Formula	Space group	System	Method	Average volume per atom [Å^3/atom]
monoclinic Ga₂AlBN₄	Pm, #6	-	GGA-PBEsol	9.7
trigonal CdZn₃Se₄	P3m1, #156	-	GGA-PBE	25.0
trigonal HfMo₅CN₅	P3m1, #156	-3% (11-20) biaxial strain	r2SCAN meta-GGA	10.0
monoclinic Ga₅AlN₆	Cm, #8	-1.2% (001) biaxial strain	GGA-PBE	11.4